Calculations on isolated cesium adatom on an unsupported 2H-WSe2 monolayer with dielectric-dependent range-separated hybrid r2SCAN yield a most stable charge with Fermi level in mid gap of 1 e, a highest stable charge of 1 e and a lowest stable charge of 0.00 e.
Calculations on NO on P's site in free-standing monolayer phosphorene with rev-vdW-DF2 yield a most stable charge with Fermi level in mid gap of 0.00 e.
With dielectric-dependent range-separated hybrid r2SCAN, we obtain for freestanding monolayer h-BN with Hf substituted at the N site (remark: a charge is only barely stable) a most stable charge with Fermi level in mid gap of 0.00 e, a highest stable charge of 2 e and a lowest stable charge of -1 e.
Calculations on F_S in free-standing monolayer 2H-MoS2 under 4% biaxial tensile strain with hybrid DFT (HSE06) yield a most stable charge with Fermi level in mid gap of 0.00 e, a highest stable charge of 1 e and a lowest stable charge of 0.00 e.
With rev-vdW-DF2, we obtain for isolated iron adatom on an unsupported 2H-MoSe2 monolayer a most stable charge with Fermi level in mid gap of 0.00 e.